Q: What does HSE06 give for a pair made of a N atom occupying an O lattice site and a Ge atom occupying a Si lattice site in α-quartz SiO2 (charge +1, spin 1, about C1 symmetry, nucleus: O with 1 Si at 1.63 Å and 1 Ge at 1.70 Å, 2.89 Å from the atom with the most spin)?
A: The ¹⁷O A-tensor eigenvalue of smallest magnitude is 1.92 MHz, the ¹⁷O HFC principal value Aii (second largest in magnitude) is 2.59 MHz, the ¹⁷O A-tensor eigenvalue of largest magnitude is -3.62 MHz and the core correction A1c to the ¹⁷O Fermi-contact hyperfine coupling is 1.62 MHz.

Q: What does HSE06 give for Ti on Hf's site next to a vacancy of O in monoclinic HfO2 [P21/c] (charge -1, spin 1/2, on the O site with 3 Hf at a mean 2.08 Å, about C1 symmetry, nucleus: O with 3 Hf at 2.10 to 2.18 Å and 1 Ti at 2.41 Å, 2.41 Å from the atom with the most spin)?
A: The ¹⁷O A-tensor eigenvalue of smallest magnitude is -4.32 MHz, the ¹⁷O HFC principal value Aii (second largest in magnitude) is -5.30 MHz, the ¹⁷O A-tensor eigenvalue of largest magnitude is -6.82 MHz and the core correction A1c to the ¹⁷O Fermi-contact hyperfine coupling is 0.09 MHz.

Task: estimate the HSE06 result for a Hf atom occupying an Al lattice site in sapphire (Al2O3) (charge 0, spin 1/2, about C3 symmetry, nucleus: O with 4 Al at 1.86 to 1.98 Å, 3.3 Å from the atom with the most spin, mean of 3 alike).
Answer: ¹⁷O A-tensor eigenvalue of smallest magnitude -19.8 MHz, ¹⁷O HFC principal value Aii (second largest in magnitude) -19.9 MHz, ¹⁷O A-tensor eigenvalue of largest magnitude -25.4 MHz and core correction A1c to the ¹⁷O Fermi-contact hyperfine coupling 0.93 MHz

Task: estimate the HSE06 result for a Zn antisite on the In site in InGaZnO4 [P2/m, No. 10] (Ga and Zn ordered in rows, charge 0, spin 1/2, on the In site with 6 O at a mean 2.19 Å, about C2h symmetry, nucleus: O with 2 Ga at 1.90 Å and 1 Zn at 2.00 Å, 3.01 Å from the atom with the most spin, mean of 4 alike).
Answer: ¹⁷O A-tensor eigenvalue of smallest magnitude 1.22 MHz, ¹⁷O HFC principal value Aii (second largest in magnitude) 1.28 MHz, ¹⁷O A-tensor eigenvalue of largest magnitude -5.81 MHz and core correction A1c to the ¹⁷O Fermi-contact hyperfine coupling 1.96 MHz